DFT results

N on Si's site with added H near the interface of nitrided SiO2 on Si(001), 7.6 Å into the Si from interface 1; r²SCAN (remark: one site in one model; the passivant doesn't stay bonded at the defect; not checked against measurements); passivation reaction energy ΔEr (products minus reactants, H2 molecules as the atom reservoir, EF at mid-gap of Si): -0.62 eV
Si vacancy with added 4 H near the interface of SiO2 on Si0.75Ge0.25(110) strained to Si, 2.9 Å into the Si0.75Ge0.25 from interface 1; HSE (remark: one site in one model; includes a wider rearrangement of the stack; its rebonding leaves an atom further out short of a bond; not checked against measurements); ΔE_rxn for passivation at EF = (EC + EV)/2 of Si0.75Ge0.25 (molecular H2 reservoir, negative = exothermic): -1.53 eV